With r2SCAN with spin–orbit coupling, we obtain for hafnium iodide (space group C2/c, #15) an energy separation of the spin-split valence bands of 0.00 meV, a VB spin-splitting coefficient α of 0.00 eV Å, a conduction band spin-splitting energy of 0.00 meV and a conduction band spin splitting parameter α<sub>c</sub> of 0.00 eV Å. Calculations on Tl<sub>4</sub>AlF<sub>7</sub> (space group C2/m, #12) with r2SCAN with spin–orbit coupling yield an energy separation of the spin-split valence bands of 0.00 meV, a VB spin-splitting coefficient α of 0.00 eV Å, a conduction band spin-splitting energy of 0.00 meV and a conduction band spin splitting parameter α<sub>c</sub> of 0.00 eV Å. Calculations on LiScSi<sub>2</sub>O<sub>6</sub> clinopyroxene (space group C2/c, #15) with r2SCAN with spin–orbit coupling yield an energy separation of the spin-split valence bands of 0.00 meV, a VB spin-splitting coefficient α of 0.00 eV Å, a conduction band spin-splitting energy of 0.00 meV and a conduction band spin splitting parameter α<sub>c</sub> of 0.00 eV Å. Calculations on C12H15BrN2O2 (space group P21/m) with r2SCAN with spin–orbit coupling yield an energy separation of the spin-split valence bands of 0.00 meV, a VB spin-splitting coefficient α of 0.00 eV Å, a conduction band spin-splitting energy of 0.00 meV and a conduction band spin splitting parameter α<sub>c</sub> of 0.00 eV Å. Calculations on NiS<sub>6</sub>F<sub>2</sub> (space group C2/m, #12) with r2SCAN with spin–orbit coupling yield an energy separation of the spin-split valence bands of 0.00 meV, a VB spin-splitting coefficient α of 0.00 eV Å, a conduction band spin-splitting energy of 0.00 meV and a conduction band spin splitting parameter α<sub>c</sub> of 0.00 eV Å. With r2SCAN with spin–orbit coupling, we obtain for SrLaAgTeSe2 (space group Cmcm) an energy separation of the spin-split valence bands of 0.00 meV, a VB spin-splitting coefficient α of 0.00 eV Å, a conduction band spin-splitting energy of 0.00 meV and a conduction band spin splitting parameter α<sub>c</sub> of 0.00 eV Å. With r2SCAN with spin–orbit coupling, we obtain for hexagonal La3ZnAlS7 (space group P63, hexagonal) an energy separation of the spin-split valence bands of 28 meV, a VB spin-splitting coefficient α of 0.33 eV Å and a conduction band spin-splitting energy of 0.00 meV. Calculations on Ba<sub>2</sub>CeZrS<sub>6</sub> (space group P2<sub>1</sub>/c, #14) with r2SCAN with spin–orbit coupling yield an energy separation of the spin-split valence bands of 0.00 meV, a VB spin-splitting coefficient α of 0.00 eV Å, a conduction band spin-splitting energy of 0.00 meV and a conduction band spin splitting parameter α<sub>c</sub> of 0.00 eV Å. Calculations on LaGaF (space group R-3m, #166) with r2SCAN with spin–orbit coupling yield an energy separation of the spin-split valence bands of 0.00 meV, a VB spin-splitting coefficient α of 0.00 eV Å, a conduction band spin-splitting energy of 0.00 meV and a conduction band spin splitting parameter α<sub>c</sub> of 0.00 eV Å. Calculations on C<sub>14</sub>H<sub>18</sub>N<sub>2</sub>O<sub>5</sub> (space group P-1, #2) with r2SCAN with spin–orbit coupling yield an energy separation of the spin-split valence bands of 0.00 meV, a VB spin-splitting coefficient α of 0.00 eV Å, a conduction band spin-splitting energy of 0.00 meV and a conduction band spin splitting parameter α<sub>c</sub> of 0.00 eV Å. Calculations on CaPtV<sub>2</sub>O<sub>8</sub> (space group P-3m1, #164) with r2SCAN with spin–orbit coupling yield an energy separation of the spin-split valence bands of 0.00 meV, a VB spin-splitting coefficient α of 0.00 eV Å, a conduction band spin-splitting energy of 0.00 meV and a conduction band spin splitting parameter α<sub>c</sub> of 0.00 eV Å. Calculations on Ba<sub>2</sub>Mg<sub>2</sub>P<sub>3</sub> (space group C2/m, #12) with r2SCAN with spin–orbit coupling yield an energy separation of the spin-split valence bands of 0.00 meV, a VB spin-splitting coefficient α of 0.00 eV Å, a conduction band spin-splitting energy of 0.00 meV and a conduction band spin splitting parameter α<sub>c</sub> of 0.00 eV Å. With r2SCAN with spin–orbit coupling, we obtain for BaSi<sub>6</sub>N<sub>8</sub> (space group Imm2, #44) an energy separation of the spin-split valence bands of 0.00 meV and a conduction band spin-splitting energy of 0.00 meV. With r2SCAN with spin–orbit coupling, we obtain for C<sub>6</sub>H<sub>8</sub>Na<sub>2</sub>O<sub>11</sub>S<sub>2</sub> (space group P-1, #2) an energy separation of the spin-split valence bands of 0.00 meV, a VB spin-splitting coefficient α of 0.00 eV Å, a conduction band spin-splitting energy of 0.00 meV and a conduction band spin splitting parameter α<sub>c</sub> of 0.00 eV Å. Calculations on NaBeAsO4 (space group I-4) with r2SCAN with spin–orbit coupling yield an energy separation of the spin-split valence bands of 0.00 meV and a conduction band spin-splitting energy of 0.00 meV. Calculations on BaAg<sub>4</sub>Br<sub>6</sub> (space group I-42m, #121) with r2SCAN with spin–orbit coupling yield an energy separation of the spin-split valence bands of 0.00 meV, a VB spin-splitting coefficient α of 0.06 eV Å and a conduction band spin-splitting energy of 0.00 meV. Calculations on C<sub>12</sub>H<sub>10</sub>N<sub>2</sub>S<sub>6</sub> (space group P-1, #2) with r2SCAN with spin–orbit coupling yield an energy separation of the spin-split valence bands of 0.00 meV, a VB spin-splitting coefficient α of 0.00 eV Å, a conduction band spin-splitting energy of 0.00 meV and a conduction band spin splitting parameter α<sub>c</sub> of 0.00 eV Å. With r2SCAN with spin–orbit coupling, we obtain for Li<sub>4</sub>Sn<sub>3</sub>O<sub>8</sub> (space group R-3m, #166) an energy separation of the spin-split valence bands of 0.00 meV, a VB spin-splitting coefficient α of 0.00 eV Å, a conduction band spin-splitting energy of 0.00 meV and a conduction band spin splitting parameter α<sub>c</sub> of 0.00 eV Å. Calculations on K<sub>2</sub>UTeO<sub>7</sub> (space group P2<sub>1</sub>/c, #14) with r2SCAN with spin–orbit coupling yield an energy separation of the spin-split valence bands of 0.00 meV, a VB spin-splitting coefficient α of 0.00 eV Å, a conduction band spin-splitting energy of 0.00 meV and a conduction band spin splitting parameter α<sub>c</sub> of 0.00 eV Å. With r2SCAN with spin–orbit coupling, we obtain for BiOAt (space group P4/nmm, #129) an energy separation of the spin-split valence bands of 0.00 meV, a VB spin-splitting coefficient α of 0.00 eV Å, a conduction band spin-splitting energy of 0.00 meV and a conduction band spin splitting parameter α<sub>c</sub> of 0.00 eV Å. With r2SCAN with spin–orbit coupling, we obtain for Tl<sub>2</sub>ZnSnTe<sub>4</sub> (space group I-42m, #121) an energy separation of the spin-split valence bands of 0.00 meV and a conduction band spin-splitting energy of 5 meV. With r2SCAN with spin–orbit coupling, we obtain for beta-cadmium monouranate an energy separation of the spin-split valence bands of 0.00 meV, a VB spin-splitting coefficient α of 0.00 eV Å, a conduction band spin-splitting energy of 0.00 meV and a conduction band spin splitting parameter α<sub>c</sub> of 0.00 eV Å. Calculations on C<sub>18</sub>H<sub>16</sub>S<sub>2</sub> (space group P-1, #2) with r2SCAN with spin–orbit coupling yield an energy separation of the spin-split valence bands of 0.00 meV, a VB spin-splitting coefficient α of 0.00 eV Å, a conduction band spin-splitting energy of 0.00 meV and a conduction band spin splitting parameter α<sub>c</sub> of 0.00 eV Å. With r2SCAN with spin–orbit coupling, we obtain for C<sub>3</sub>H<sub>2</sub>F<sub>3</sub>N<sub>3</sub>S (space group P2<sub>1</sub>/c, #14) an energy separation of the spin-split valence bands of 0.00 meV, a VB spin-splitting coefficient α of 0.00 eV Å, a conduction band spin-splitting energy of 0.00 meV and a conduction band spin splitting parameter α<sub>c</sub> of 0.00 eV Å.